{"formula": "3R-MoSe2", "xc": "DFT (r2SCAN)", "volume [Å³ per atom]": 21.8}
{"formula": "GeO3Zn", "sg": "No. 15", "xc": "a fit to the RPA's screening (on r2SCAN's bands)", "inverse range of the screening [Å⁻¹]": 1.42}
{"formula": "InSSb", "sg": "No. 12", "case": "(100) surface plane", "xc": "r2SCAN+rVV10", "surface energy [J/m²]": 0.16}
{"formula": "Ca3Pd2Zn9", "sg": "No. 71", "xc": "DFT (r2SCAN)", "net moment [μB per atom]": 0.00}
{"formula": "Co8Pt", "sg": "No. 139", "xc": "DFT (r2SCAN)", "bulk modulus [GPa]": 201}
{"formula": "CePd2Sn2", "sg": "No. 11", "case": "(103) surface plane", "xc": "DFT (r2SCAN)", "work function [eV]": 4.05}
{"formula": "orthorhombic Sb2Se3", "sg": "No. 62", "xc": "r2SCAN+D4", "net moment [μB per atom]": 0.00}
{"formula": "CuInS4Sn", "sg": "No. 74", "case": "(001) surface plane", "xc": "DFT (r2SCAN)", "surface energy [J/m²]": 0.49}
{"formula": "Ca3MgS4", "sg": "No. 123", "xc": "hybrid DFT (HSE06)", "calculated least direct gap [eV]": 3.37}
{"formula": "Hf3MgN4", "sg": "No. 221", "case": "(100) surface plane", "xc": "DFT (r2SCAN)", "adsorption energy of whole H2 in r2SCAN [eV]": -0.13}
{"formula": "Co4FeNi8", "sg": "No. 12", "case": "(11-4) surface plane", "xc": "DFT (r2SCAN)", "work function [eV]": 4.95}
{"formula": "Ag4Bi2O5", "sg": "No. 52", "case": "(101) surface plane", "xc": "DD-RSH-CAM, as a correction to r2SCAN", "electron affinity by DD-RSH-CAM [eV]": 2.56, "ionisation energy by DD-RSH-CAM at the most stable face [eV]": 6.17}
{"formula": "ordered GdGa0.125Al0.875O3", "sg": "No. 2", "xc": "DFT (r2SCAN)", "density [g/cm³]": 7.53, "energy above competing phases [meV/atom]": 6, "cohesive energy [eV/atom]": 6.70}
{"formula": "Ac4Pt3Te", "sg": "No. 38", "case": "(211) surface plane", "xc": "DFT (r2SCAN)", "surface energy [J/m²]": 0.69}
{"formula": "Ga2MgZr", "sg": "No. 123", "case": "(211) surface plane", "xc": "DFT (r2SCAN)", "work function [eV]": 3.73}
{"formula": "TaMn2B4", "sg": "Immm", "xc": "DFT (r2SCAN)", "volume [Å³ per atom]": 8.8}